Within PBEsol, a neutral cobalt-site vacancy (V_Co) in WCo2Ni in #123 (32-atom supercell) is found to have a near-Fermi-level density of states (DOS, window half-width ≈ 0.4 eV) of 0.865 states/eV per atom.

Within HSE06, ordered Ga0.8Al0.2As0.2Sb0.8 in #8 is found to have a calculated max. energy gap near EF of 0.884 eV and a calculated E_gap (HOMO-LUMO) of 0.884 eV.